DFT results

formula  space group  functional  density of states within about 0.2 eV of the Fermi level [states/eV per atom]
Ba2Sr2Zn  I4/mmm  SOGGA  1.214